First-principles data

Calculations on VMgO3 in Pnma, orthorhombic with r2SCAN+U yield a net magnetic moment μ of 0.00 Bohr magnetons per atom.
With DFT-PBEsol, we obtain for TiO in P-62m a net magnetic moment μ of 0.00 Bohr magnetons per atom.